First-principles data

Task: estimate the r2SCAN+rVV10 result for Ga11LaO20Sr2 (space group Cm).
Answer: splitting between the lowest and next conduction bands at the conduction band minimum 1.77 eV, smallest separation ΔE_min to the next band for near-edge hole states 0.04 eV, lowest hole effective mass in any crystal direction 1.99 m_e, effective hole mass mh* along the direction of largest mass 45.17 m_e, abs(Ev↑ − Ev↓) 0.00 eV and energy separation between the highest and second-highest valence bands at the VBM k-point 0.29 eV

Q: What does r2SCAN+rVV10 give for Sr8As5I (space group I-4)?
A: The splitting between the lowest and next conduction bands at the conduction band minimum is 0.04 eV, the smallest separation ΔE_min to the next band for near-edge hole states is 0.00 eV, the lowest hole effective mass in any crystal direction is 0.80 m_e, the effective hole mass mh* along the direction of largest mass is 0.95 m_e, the abs(Ev↑ − Ev↓) is 0.00 eV and the energy separation between the highest and second-highest valence bands at the VBM k-point is 0.00 eV.

Q: What does r2SCAN+rVV10 give for hardystonite (Ca2O7Si2Zn)?
A: The splitting between the lowest and next conduction bands at the conduction band minimum is 1.71 eV, the smallest separation ΔE_min to the next band for near-edge hole states is 0.00 eV, the lowest hole effective mass in any crystal direction is 2.18 m_e, the effective hole mass mh* along the direction of largest mass is 6.52 m_e, the abs(Ev↑ − Ev↓) is 0.00 eV and the energy separation between the highest and second-highest valence bands at the VBM k-point is 0.20 eV.

Q: What does r2SCAN+rVV10 give for Ba3Hf2O7 (space group I4/mmm)?
A: The splitting between the lowest and next conduction bands at the conduction band minimum is 0.05 eV, the smallest separation ΔE_min to the next band for near-edge hole states is 0.00 eV, the lowest hole effective mass in any crystal direction is 1.25 m_e, the effective hole mass mh* along the direction of largest mass is 4.82 m_e, the abs(Ev↑ − Ev↓) is 0.00 eV and the energy separation between the highest and second-highest valence bands at the VBM k-point is 0.26 eV.